Simulation summary

B3LYP run on niningerite (MgS), ε_biax = +2% in the (001) plane, all other strains zero finished: theoretical electronic band gap = 4.03 eV
rev-vdW-DF2 run on orthorhombic BiAgTeCl₂ [Cmcm, orthorhombic] finished: theoretical electronic band gap = 1.59 eV
PBE run on trigonal TlKCl₂ [P3̄m1, trigonal] (remark: without LO-TO splitting) finished: highest Γ-point phonon frequency = 150 1/cm
LDA run on ScB2N3 [Fmm2], on the lattice of AlB2N3 finished: density of states within about 0.2 eV of the Fermi energy = 0.190 states/eV per atom
PBEsol run on monoclinic BiMn₂CuSe₄ [Cm, monoclinic] finished: unit-cell parameter a = 13.98 Å, b = 4.116 Å, length of lattice vector c = 6.658 Å, density = 6.067 g/cm³, mean distance to the closest neighbouring atom = 2.454 Å, conventional unit-cell parameter β = 93.85 °
PW91 run on LaYO3 [P-3m1] finished: theoretical minimum direct energy gap = 3.970 eV
rSCAN run on Pb2Cd2Se2TeS [P4/mmm] finished: density of states within about 0.2 eV of the Fermi energy = 0.148 states/eV per atom
r2SCAN run on tetragonal TiHfPb₂O₆ [P4mm, tetragonal] finished: average volume per atom = 13.6 Å³/atom
PBEsol run on tetragonal InPt₂YSb [P4/nmm, tetragonal] finished: formation energy per atom = -0.61 eV atom⁻¹
PBEsol run on monoclinic TiHf₂N₃ [C2/m, monoclinic] finished: formation energy per atom = -1.96 eV atom⁻¹
rev-vdW-DF2 run on trigonal MoWSeTe₃ [P3m1, trigonal], under biaxial strain of -0.75% in the (0001) plane finished: average volume per atom = 23.8 Å³/atom
SCAN run on hexagonal Nb₃CrS₆ [P6₃22, hexagonal], FM finished: density of states within about 0.4 eV of the Fermi energy = 0.125 states/eV per atom, spin polarization near the Fermi level = 68.72 %, max. atomic spin moment m_s = 2.840 μ_B
PBE run on orthorhombic Sn₄CuAg₁₁ [Amm2, orthorhombic] finished: average volume per atom = 19.1 Å³/atom
r2SCAN run on 10H-ZnS [P63mc], +1.6% biaxial strain in the (0001) plane, other dimensions held finished: theoretical electronic band gap = 2.55 eV [experiment: unstrained ZnS (sphalerite, F-43m): band gap 3.6 eV (at Γ)]
PBE run on LaYGa2O6 [P4/mmm] finished: average volume per atom = 11.6 Å³/atom
PBE+D3(BJ) run on tetragonal ZnBa₃P₂S [P4/mmm, tetragonal], at 0.5 GPa finished: average volume per atom = 32.2 Å³/atom